First-principles data

shorted thin-film capacitor of wurtzite-structured Al$_{0.67}$Sc$_{0.33}$N(0001) with Ti-terminated TiN(111) as top and bottom electrodes, 8 cation planes thick, ordered alloy with zigzag chains of the rarer cation, rock-salt TiN strained to fit the film, single domain, with 1/3 N added for each outermost cation at its top interface, polarized away from the top interface / r2SCAN+rVV10 (remark: not checked against measurements; the electrode is strained by up to 5.6%; an interface reacted; carriers spilled into the film in r2SCAN+rVV10, so barriers and fields reflect a pinned band edge, not the interface) / out-of-plane polarization at the film center normalized to the bulk value: 110 %